Calculations on Sr2FeNbO6 (space group P21/c) with r2SCAN+U yield a distance to the next valence band of its spin of 0.00 eV.
With r²SCAN, we obtain for Rb2Li2PbO4 (space group C2/m) a quadrupole coupling size (Li) of 0.140 MHz, a highest NQR line (Li) of 0.073 MHz, a field gradient Vzz (Pb) of 20.3 ×10²¹ V/m² and a field gradient's asymmetry (Pb) of 0.89.
With r2SCAN+U, we obtain for Ac3MnGa2O9 (space group C2/m) a sizes of spin moments (with spin-orbit coupling, Mn) of 3.32 μB and a net spin moment (with spin-orbit coupling) of 4.00 μB per formula unit.
Calculations on monoclinic AgSeO4 (space group P21/c, no. 14) with r2SCAN+rVV10 yield an energy above hull of 60 meV/atom, a cohesive energy of 3.35 eV/atom and a density of 5.42 g/cm³.